Crystal & Space group & Case & Method & Remark & Result \\
\hline
ZrWGe$_2$Si$_2$(010) surface & Amm2 & 9.5-Å-thick slab & r2SCAN+D3(BJ) & doubtful & D(E) averaged from about 0.2 eV below to about 0.2 eV above E$_F$ 0.532 states/eV per atom \\
AgCoAl(110) surface & I4mm & 12.2-Å-thick slab & PBEsol & - & theoretical band gap 0.00 eV \\
CdCl$_2$ & R$\bar{3}$m & 2D form, number of layers: 3 & PBE+D3(BJ) & - & ⟨d$_{NN}$⟩ 2.656 angstrom; z$_{max}$ − z$_{min}$ of the atomic positions 14.69 angstrom; mean spacing of neighbouring layers 5.888 angstrom \\
K$_2$PbSiTe$_4$(010) surface & C2/m & 4.2-Å-thick slab & PBE & - & γ$_{surf}$ -0.03 J/m^2 \\
Zn2AsBr & R3m & (11-20) surface, 4.1 Å film & LDA & - & conduction band minimum below the vacuum level 3.62 eV \\
MnAlO3 & P-1 & neutral Al vacancy, 30-atom cell & HSE06 & doubtful & theoretical largest gap near E$_F$ 2.035 eV \\
Fe$_2$CoPd(001) surface & Cmcm & 4.0-Å-thick slab & optB88-vdW & - & D(E) averaged from about 0.2 eV below to about 0.2 eV above E$_F$ 0.966 states/eV per atom; spin polarization P close to the Fermi level -68.49 %; largest atomic spin magnetic moment 3.014 Bohr magnetons \\
CuPt-ordered In$_{0.5}$Al$_{0.5}$P & R3m & silicon on the indium site, 1/7 substitution & SevenNet-0 (machine-learned potential) & - & substitution energy -0.17 eV \\
L12 MgAg3 & Pm-3m & (111) surface, 4.7 Å film & PBEsol & - & γ$_{surf}$ 0.94 J/m^2 \\
Cu$_2$ZnO$_4$ & Fddd & - & PBE & - & theoretical largest gap near E$_F$ 0.391 eV; theoretical E$_{LUMO}$ − E$_{HOMO}$ 0.391 eV \\
MnS & R$\bar{3}$m & neutral sulfur monovacancy, supercell of 28 atoms & r2SCAN+rVV10 & - & total magnetization of the cell 0.000 Bohr magnetons; largest atomic spin magnetic moment 4.318 Bohr magnetons \\
RhCo$_4$(110) surface & I4/m & 11.9-Å-thick slab & r2SCAN & doubtful: it includes the strain energy of another functional's geometry & γ$_{surf}$ 2.56 J/m^2 \\
Al$_2$NP(10$\bar{1}$0) surface & R$\bar{3}$m & 5.5-Å-thick slab & PBE & - & ⟨d$_{NN}$⟩ 1.963 angstrom; vertical distance between the film's topmost and bottommost nuclei 5.927 angstrom; shortest nearest-neighbor distance 1.791 angstrom \\
A15 Nb$_3$Ga & Pm$\bar{3}$n & aluminum on the gallium site, Al doping level: 25% & revTPSS & - & D(E) averaged from about 0.4 eV below to about 0.4 eV above E$_F$ 1.253 states/eV per atom \\
Ga4Al2As5N & Pm & Hg substituting for Ga (site 2 of 4), 1 in 8 & PBE & doubtful: it includes the strain energy of another functional's geometry & substitution energy 1.68 eV \\
Hf$_3$Ge$_3$N$_8$ & R3 & - & PBE & - & a-axis length 10.12 angstrom; c lattice constant 6.446 angstrom \\
Cd$_5$ZnSe$_3$Te$_3$ & Cm & neutral selenium monovacancy (site 2 of 3), 36 atoms per supercell, pure elements as reference & PBEsol & - & defect formation enthalpy ΔH$_f$ 2.56 eV \\
ordered Hf$_{0.5}$Zr$_{0.5}$O$_2$(110) surface & I4$_1$/a & 7.1-Å-thick slab & HSE06@PBE & - & conduction band minimum below the vacuum level 1.43 eV \\
CuGaAl & F$\bar{4}$3m & neutral gallium monovacancy, 24 atoms per supercell, pure elements as reference & r2SCAN & - & defect formation enthalpy ΔH$_f$ 1.89 eV \\
ordered Mg$_{0.2}$Zn$_{0.8}$S(11$\bar{2}$0) surface & R3m & 3.9-Å-thick slab & PET-OMat-S (machine-learned potential) & - & γ$_{surf}$ 0.33 J/m^2 \\
Pb$_2$CGe(11$\bar{2}$0) surface & R3m & 4.9-Å-thick slab & LDA & - & workfunction 4.22 eV \\
scheelite CaWO$_4$(001) surface & - & 5.8-Å-thick slab & HSE06@PBE & - & theoretical minimum direct energy gap 6.094 eV \\
NaLiMg2V2O8 & Amm2 & - & PBE0 & doubtful: it includes the strain energy of another functional's geometry & ΔE$_{mix}$ vs. Cmcm LiMgVO$_4$ and Cmcm NaMgVO$_4$ 16.75 meV/atom \\
ScV4N5 & P4/mmm & (101) surface, 8.5 Å film & PBEsol & doubtful: it includes the strain energy of another functional's geometry & γ$_{surf}$ -0.44 J/m^2 \\